Computed values

With B3LYP-D4/C-PCM, we obtain for the intermediate in the aqueous oxidation of the Si-C bond of Si(OH)3-CH3 (a cluster model of a low-k organosilicate) by peracetic acid (3 further explicit waters, etchant at 1 mol/L, multistep oxidation; at this point: adduct) an internuclear distance of the scissile Si–C bond to the leaving group of 1.875 Å.
With r²SCAN ΔSCF on HSE06 geometries, we obtain for an O atom (bonded to 3 Ga at 1.83 to 1.93 Å; 6.1 Å into the amorphous InGa3Zn2O8 from the interface) in a stack of amorphous Al2O3 on amorphous InGa3Zn2O8 (remark: atoms' shifts narrowly missed their lab check; one small model of the interface) an O 1s core-level shift with respect to the mean binding energy in the a-InGa₃Zn₂O₈ interior of 0.51 eV.
Calculations on the (5 4 1̄)-oriented surface of cubic W (space group Im3̄m) (unreconstructed (110) vicinal) with r²SCAN+rVV10 on rescaled PBEsol geometries (remark: not checked against measurements) yield an electron work function of 4.75 eV.
With PBEsol on HSE06 geometries, we obtain for interstitial Ti in GaN (charge +2, spin 1, about C3v symmetry, nucleus: Ga with 4 N at 1.82 to 2.12 Å and 1 Ti at 2.34 Å, 2.34 Å from the atom with the most spin, mean of 3 alike) (remark: the isotropic part lacks core polarization) a Fermi contact term for ⁶⁹Ga of 89.5 MHz and a ⁶⁹Ga anisotropic hyperfine parameter b (A∥ = a + 2b) of 8.41 MHz.
Calculations on the elementary step cyclo[CH(SiI₂)CHCHCHCH]* → c-C5H5* + SiI₂* on the silicon-terminated tetragonal MoSi₂(112) surface with harmonic transition-state theory on rev-vdW-DF2 (remark: this method missed its lab check on barriers; the surface itself rearranges) yield a log10 k_fwd (s⁻¹) at 200 °C of 2.2, a log10 k_fwd (s⁻¹) at 300 °C of 4.3 and a log10 k_fwd (s⁻¹) at 400 °C of 5.8.
With ωB97M-V/SMD//B3LYP-D4, we obtain for the hydrolysis of the Si–C bond in Si(OH)₃-CH₂SiH₃ (a cluster model of SiC or SiCO) by water in aqueous solution (2 additional explicit water molecules, pure water, direct pathway without an adduct) (remark: this method missed its lab check) a ΔG(separated reactants → reactant complex) at 25 °C of 14.1 kJ mol⁻¹, a Gibbs energy of the transition state relative to the separated reactants (Si-O forms, Si-C breaks and H transfer, 25 °C) of 191.4 kJ/mol and a Gibbs free energy of the product complex relative to the separated reactants at 25 °C of -69.8 kJ mol⁻¹.
With optB88-vdW//rev-vdW-DF2, we obtain for the reaction Ta((CH3)3CNH)(NH3)* → Ta((CH3)3CN)(NH3)* + H* on N-terminated ε-TaN(10-11) (remark: the same calculation in rev-vdW-DF2 missed its lab check; the barrier may be too low, as DFT didn't follow the whole path) an ETS − EIS, with the adsorbed reactant as initial state of 0.74 eV.
Calculations on the etch step (*O)SiF3 + H2O(g) → *OH + SiF3(OH)(g) (H2O breaking the last Si-O back bond; once the site has reacted with 2 HF) on α-cristobalite SiO₂(101) with 4.9 single Si-OH groups per nm² (1.63 nm² supercell) with transition-state theory on r²SCAN+rVV10 (remark: this method missed its lab check on barriers) yield a log10 of the reaction rate per free site (s⁻¹) from the gas at 1 Torr and 25 °C of -8.6, a log10 of the reaction rate per free site (s⁻¹) from the gas at 1 Torr and 250 °C of -4.2, a log10 of the reaction rate per free site (s⁻¹) from the gas at 1 Torr and 600 °C of -1.8, a log10 of the unimolecular rate constant in s⁻¹ at 25 °C, adsorbed state to transition state of -8.1, a log10 of the unimolecular rate constant in s⁻¹ at 250 °C, adsorbed state to transition state of 0.7 and a log10 of the unimolecular rate constant in s⁻¹ at 600 °C, adsorbed state to transition state of 5.5.
With HSE06 at r²SCAN's lattice, we obtain for the complex formed by interstitial F and substitutional Se in Si (C1 geometry, q = +1) a length of the F–Si bond at the defect center in a supercell of 64 lattice sites with single-k-point sampling of 1.614 Å.
Calculations on an In atom (bonded to 6 O; 3.64 Å from the defect) at an O vacancy (charge +2; the missing O was bonded to 4 Zn; nearest metals Zn at 2.2 Å, Zn at 2.3 Å, Zn at 2.5 Å, Zn at 2.6 Å and Zn at 2.7 Å) in amorphous 1:3:6 indium-gallium-zinc oxide with HSE06 on r²SCAN geometries (remark: such values missed their lab check, which had only other elements; a learned potential made the glass) yield a C_Q (e²qQ/h) of ¹¹⁵In of -101 MHz.
With r²SCAN-D4//ωB97X-D3(BJ), we obtain for gaseous GaH(OH) (name: hydrido(hydroxo)gallium) (remark: not checked against measurements) an ionization energy without geometry relaxation of 8.41 eV, a first adiabatic ionization energy of 7.42 eV, an E(neutral) − E(anion) with both at the neutral equilibrium geometry of 0.91 eV, an adiabatic electron affinity of 1.30 eV and an E(neutral) − E(anion) at the anion's equilibrium geometry of 1.76 eV.
With DD-PBE0, we obtain for chlorine substituting for oxygen in amorphous indium gallium zinc oxide (In:Ga:Zn = 4:2:3) (averaged across sites) (remark: a learned potential made the glass; not checked against measurements; some of its traps are shallow in r2SCAN, and may ionise in a larger cell) a (+/−) CTL below the CBM of -0.59 eV.